Simulation summary

reaction Rh(cod)(Cp)* → Rh(cyclo[CCHCHCHCH])(cod)* + H* on Rh(111) precovered with 5.1 O per nm², 1.57 nm² cell, cod: 1,5-cyclooctadiene
functional: optB88-vdW//rev-vdW-DF2
remark: the same calculation in rev-vdW-DF2 missed its lab check on clean surfaces' barriers; the barrier may be too high, as the path starts above the reactants' lowest state; any barrier to entering the layer is left out
energy of the transition state relative to the gas-phase reactant: -0.95 eV

Hf in place of one Cu atom 2.1 Å below the Cu(111) surface
functional: BEEF-vdW on rescaled rev-vdW-DF2 geometries
remark: the same calculation in rev-vdW-DF2 missed its lab check on pure metals
substitution energy (Hf taken from solid Hf, Cu returned to solid Cu): 0.25 eV
segregation energy (from the like site 4.1 Å deep, negative if this site is favored): -0.06 eV

perovskite Ti3AlC, DFT-r2SCAN optimised crystal structure
functional: HSE06 + Boltzmann transport with a constant mean free path
remark: the same calculation in r2SCAN missed its lab check; the lattice has imaginary phonons at 295 K in one or more functionals
apparent carrier density from the size of the mean Hall coefficient at 295 K: 2.60 ×10²² cm⁻³
Hall mobility at 295 K per nm of mean free path: 1.44 cm²/(V s)

OH-terminated SiO2(101) (α-cristobalite, single silanols, 4.9 OH nm⁻²), etch step (*NH)(*O)2SiF + HF(g) + HF(g) → (*NH)(*O)SiF2 + *OH + HF(g) (HF breaking the Si-O back bond, with a second HF as the proton's relay; NH in place of one of the site's O neighbours), 1.63 nm² surface cell
functional: HSE06-D3(BJ)//r2SCAN+rVV10 with a CCSD(T) cluster correction
remark: r2SCAN+rVV10 missed its lab check on barriers; a higher saddle may lie on the way
activation barrier (from the adsorbed state): 1.72 eV
transition-state energy (relative to the separated reactants): 0.55 eV
reverse barrier (from the adsorbed products): 0.76 eV

CH3F on Si-terminated TaSi2(10-12)
functional: optB88-vdW//rev-vdW-DF2
remark: the same calculation in rev-vdW-DF2 missed its lab check on binding energies
harmonic free energy of adsorption at 10 Pa (200 °C): 0.69 eV
harmonic free energy of adsorption at 10 Pa (300 °C): 0.88 eV
harmonic free energy of adsorption at 10 Pa (400 °C): 1.06 eV

(2×2)-O_hcp/Ru(0001) at θ_O = 0.25, Cl atom (bonded to Ru of the surface; one of 3 alike) of reacted InCl3 (split into In (on Ru) and 3 × Cl (on Ru)), θ = 0.99 nm⁻²
functional: r2SCAN on r2SCAN+rVV10 geometries
remark: other products may be lower
Bader charge of Cl (ground state): -0.51 e
Bader charge of Cl (with the core hole, counting its charge): 0.00 e
adsorbate's gain of Bader electrons with the core hole (which overstates the charge transfer): 0.59

the gas-phase ion-pair formation e⁻ + TaCl2(OH) → TaCl2⁺ + OH⁻ + e⁻
functional: B2GP-PLYP-D3(BJ)//ωB97X-D3(BJ)
remark: not checked against measurements; a ground state's spin is unsure
thermochemical threshold energy at 0 K: 11.44 eV

gas-phase ligand-exchange reaction GeCl4 + SiH2Cl2 → GeHCl3 + SiHCl3
functional: ωB97X-D3(BJ)
activation entropy at 298 K and 1 bar (from separated reactants, singlet path): -165.6 J/(mol K)
zero-point contribution to the activation enthalpy (from separated reactants, singlet path): 4.1 kJ/mol

4H-SiC [P63mc], B on C's site, 4H polytype, charge 0, spin 1/2, on the quasi-cubic site of C, about C1 symmetry, nucleus: Si with 3 C at 1.87 to 1.91 Å and 1 B at 1.97 Å, 1.97 Å from the atom with the most spin
functional: HSE06 hybrid DFT
net spin on the atom (in its Voronoi cell): 0.071 electrons
net s spin on the atom (in its PAW sphere): 0.002 electrons
net p spin on the atom (in its PAW sphere): 0.041 electrons
net d spin on the atom (in its PAW sphere): 0.012 electrons

clean NiAl(110), N atom (in C6H18N3Si; bonded to 2 C and Si) of reacted SiH(NMe2)3 (split into C6H18N3Si (on Al and Ni) and H (on Ni)), θ = 1.08 nm⁻²
functional: r2SCAN ΔSCF on r2SCAN+rVV10 geometries
remark: not checked against measurements; other products may be lower; the hole is probably overscreened in this small cell
core-level N 1s binding-energy shift (relative to N bonded to 2 C and Si in gaseous SiH(NMe2)3, after adding the adsorbate-free surface's work function): -0.10 eV
final-state (screening) part of the N 1s shift (relative to N bonded to 2 C and Si in gaseous SiH(NMe2)3, after adding the adsorbate-free surface's work function): -1.76 eV

amorphous GeO2, reaction Ge-O + H2O → Ge-OH + H-O of one molecule with one Ge-O bond, at one 1.76 Å bond picked as typical, with the attacked Ge bonded to 4 O, and the leaving O to 2 Ge at an angle of 126° to the bond
functional: r2SCAN+rVV10
remark: a learned potential made the glass; the highest of 2 saddles
calculated gap of the cell at Γ (at the transition state): 3.66 eV

α-Al2O3, vacancy–nitrogen complex (VAl–NO), charge -1, spin 1/2, about C1 symmetry, nucleus: O with 4 Al at 1.87 to 1.97 Å, 2.78 Å from the atom with the most spin
functional: r2SCAN on HSE06 geometries
remark: in a test radical the isotropic part was over 25% off the all-electron value
isotropic ¹⁷O hyperfine coupling a: -8.87 MHz
axial ¹⁷O hyperfine coupling b (A∥ = a + 2b): -3.45 MHz